DFT results

## SrHg2In2 in I4/mmm
r2SCAN+rVV10 results
D_calc: 8.98 g/cm3
energy relative to competing phases: -10 meV/atom
E_coh: 2.18 eV atom⁻¹
DOS(E_F): 0.38 per eV per atom

## Cu20CrO12(AsO4)7 in P1, #1
r2SCAN+U results
D_calc: 5.26 g/cm3
energy relative to competing phases: 16 meV/atom

## CaBiO2Cl in P21/m, #11
DFT-r2SCAN results
D_calc: 5.31 g/cm3
energy relative to competing phases: -62 meV/atom
E_coh: 4.49 eV atom⁻¹

## Na2MgSnTe4 in C2, #5
r2SCAN+rVV10 results
D_calc: 4.44 g/cm3
energy relative to competing phases: 24 meV/atom
E_coh: 2.95 eV atom⁻¹

## Ta2AlC MAX phase in P63/mmc, #194
DFT-PBEsol results
D_calc: 11.79 g/cm3
energy relative to competing phases: -11 meV/atom
DOS(E_F): 0.35 per eV per atom
experimental value: density = 11.46 g/cm³

## Ag4Hg3Sn2Se9 in P1, #1
r2SCAN+rVV10 results
D_calc: 6.63 g/cm3
energy relative to competing phases: 18 meV/atom
E_coh: 2.82 eV atom⁻¹

## ordered CdPbAs1.5P0.5 in C2, #5
r2SCAN+rVV10 results
D_calc: 6.46 g/cm3
energy relative to competing phases: 133 meV/atom
E_coh: 2.71 eV atom⁻¹
DOS(E_F): 0.00 per eV per atom

## AlSb in F-43m
DFT-r2SCAN results
D_calc: 4.19 g/cm3
E_coh: 3.34 eV atom⁻¹
experimental value: density = 4.26 g/cm³ (300 K), cohesive energy = 694 kJ/mol, or 3.6 eV per atom (zincblende, 298 K, atomization enthalpy from thermochemical data)

## Ca2AlO3Br in P4/nmm, #129
DFT-r2SCAN results
D_calc: 3.74 g/cm3
energy relative to competing phases: 10 meV/atom
E_coh: 5.60 eV atom⁻¹

## Y2Cd3Si in Pmc21
DFT-r2SCAN results
D_calc: 6.50 g/cm3
energy relative to competing phases: 86 meV/atom
E_coh: 3.12 eV atom⁻¹
DOS(E_F): 0.18 per eV per atom

## MgNb2O6 in P42/mnm, #136
DFT-r2SCAN results
D_calc: 4.95 g/cm3
energy relative to competing phases: 36 meV/atom
E_coh: 6.47 eV atom⁻¹
experimental value: MgNb2O6 (columbite, Pbcn): density = 5.04 g/cm³

## Ca8Mn15CoSb16 in Cm
r2SCANh results
D_calc: 4.91 g/cm3
energy relative to competing phases: 13 meV/atom